Simulation summary

Formula  Symmetry  System  Functional  Remark  Result
MgCoZn2O6  No. 146  under 5 GPa pressure  PBEsol  doubtful: the average over energy may be far from the value at the Fermi level itself, and can even change the other way  density of states within about 0.2 eV of the Fermi level 0.467 states/eV per atom; spin polarisation near the Fermi level -60.21 %
Zn2SnGeAsSb3  P1  at 0.5 GPa  PBEsol  -  density of states within about 0.2 eV of the Fermi level 0.029 states/eV per atom
TiSnTaS6  No. 156  at the lattice parameters of TiSnTaSe6  r2SCAN  -  density of states within about 0.2 eV of the Fermi level 0.392 states/eV per atom
PuRh2Si2  No. 139  under biaxial strain of +3% in the (100) plane, other dimensions fixed  PBEsol+SOC  not the ground state  density of states within about 0.2 eV of the Fermi level 1.571 states/eV per atom; largest spin moment on one atom 4.640 μB; largest orbital moment on one atom, in size 2.651 μB
MoAg  No. 51  -  LDA  -  density of states within about 0.2 eV of the Fermi level 0.797 states/eV per atom; mean Fermi velocity 3.973 10⁵ m/s
Ba4Ga  No. 87  -  HSE06  -  density of states within about 0.2 eV of the Fermi level 0.730 states/eV per atom; shear modulus (Hill average) 6.86 GPa; Young's modulus (Hill average) 17.15 GPa; elastic constant C11 15.62 GPa; elastic constant C12 10.32 GPa; elastic constant C13 5.40 GPa
VRe2  No. 227  at the lattice parameters of VMn2  PBEsol+SOC  -  density of states within about 0.2 eV of the Fermi level 1.088 states/eV per atom
UFe2Si2  No. 139  (001) biaxial strain, ε = +2.25%  PBEsol+SOC  -  density of states within about 0.2 eV of the Fermi level 1.114 states/eV per atom; largest spin moment on one atom 0.432 μB; largest orbital moment on one atom, in size 0.545 μB
BaCaIrZn6  No. 156  -  BEEF-vdW  -  density of states within about 0.2 eV of the Fermi level 0.442 states/eV per atom
FePdNi6  No. 187  -  PBEsol  -  density of states within about 0.2 eV of the Fermi level 1.365 states/eV per atom; spin polarisation near the Fermi level -75.15 %; largest spin moment on one atom 2.895 μB
Y2Cr2C3  C2/m  -  LDA  -  density of states within about 0.2 eV of the Fermi level 0.674 states/eV per atom
Zr3IrPdIn3  No. 174  -  LDA  -  density of states within about 0.2 eV of the Fermi level 0.463 states/eV per atom
AgCu2Cl4  No. 111  under 2 GPa pressure  r2SCAN  doubtful: the average over energy may be far from the value at the Fermi level itself, and can even change the other way  density of states within about 0.2 eV of the Fermi level 1.017 states/eV per atom
TiPdPt6  No. 12  -  MS-B86bl  -  density of states within about 0.2 eV of the Fermi level 1.016 states/eV per atom
V4ZnC2As  No. 187  -  r2SCAN  -  density of states within about 0.2 eV of the Fermi level 0.517 states/eV per atom
NbMo2Pt2Al4  C222  at 4 GPa  HSE06  -  density of states within about 0.2 eV of the Fermi level 0.501 states/eV per atom
CuAuBiSn2  No. 156  -  TM  doubtful: the cell isn't fully relaxed  density of states within about 0.2 eV of the Fermi level 0.435 states/eV per atom
InSb3Se2Te4  No. 44  -  r2SCAN  -  density of states within about 0.2 eV of the Fermi level 0.465 states/eV per atom
CrB-type scandium monosilicide  -  (100) biaxial strain, ε = +1%  HSE06  -  density of states within about 0.2 eV of the Fermi level 0.383 states/eV per atom; mean Fermi velocity 6.151 10⁵ m/s
SrAuCdGe2  No. 119  -  TM  -  density of states within about 0.2 eV of the Fermi level 0.233 states/eV per atom
MgTiH6  No. 148  -  LDA  -  density of states within about 0.2 eV of the Fermi level 0.251 states/eV per atom
CdZnS2  No. 123  at the lattice parameters of CdZnSe2  PBEsol  -  density of states within about 0.2 eV of the Fermi level 0.271 states/eV per atom; mean Fermi velocity 2.929 10⁵ m/s; shear modulus (Hill average) 22.98 GPa; Young's modulus (Hill average) 58.97 GPa; elastic constant C11 85.29 GPa; elastic constant C12 12.92 GPa
WNi8  No. 139  [100] axis strained uniaxially by -1.2%  HSE06  -  density of states within about 0.2 eV of the Fermi level 0.533 states/eV per atom; energy relative to the unstrained cell 1.253 meV/atom; uniaxial stress, positive in tension -3.381 GPa
CuAg6Sb2  No. 189  -  SG4  doubtful: the k-mesh, or the interpolation on it, may be too coarse  density of states within about 0.2 eV of the Fermi level 0.290 states/eV per atom
ZrRuCoGa  No. 216  -  PBEsol  -  density of states within about 0.2 eV of the Fermi level 0.147 states/eV per atom; shear modulus (Hill average) 89.39 GPa; Young's modulus (Hill average) 233.4 GPa; elastic constant C11 315.7 GPa; elastic constant C12 142.5 GPa; elastic constant C44 91.32 GPa
ZrNbSe4  No. 10  [001] axis strained uniaxially by -3%  HSE06  -  density of states within about 0.2 eV of the Fermi level 0.295 states/eV per atom
NbPt2S4Se2  No. 12  under 6 GPa pressure  HSE06+D3(BJ)  -  density of states within about 0.2 eV of the Fermi level 0.228 states/eV per atom
W2Mo2Ni  No. 1  (001) biaxial strain, ε = +1.5%  PBEsol  doubtful: it relaxed to a cell whose proportions differ from the given one's by over 8%  density of states within about 0.2 eV of the Fermi level 1.012 states/eV per atom; energy relative to the unstrained cell 5.312 meV/atom; mean in-plane stress, positive in tension 3.980 GPa
FePtNi  No. 38  -  PBEsol  -  density of states within about 0.2 eV of the Fermi level 0.793 states/eV per atom; spin polarisation near the Fermi level -55.28 %; largest spin moment on one atom 2.850 μB
Y2ZrO2  No. 139  -  HSE06  -  density of states within about 0.2 eV of the Fermi level 0.608 states/eV per atom
V5NiGe4  Pm  -  r2SCAN  -  density of states within about 0.2 eV of the Fermi level 0.633 states/eV per atom
Ag7Zn3  No. 12  under biaxial strain of -3% in the (001) plane, other dimensions fixed  r²SCAN+D4  -  density of states within about 0.2 eV of the Fermi level 0.224 states/eV per atom; energy relative to the unstrained cell 24.21 meV/atom; mean in-plane stress, positive in tension -8.860 GPa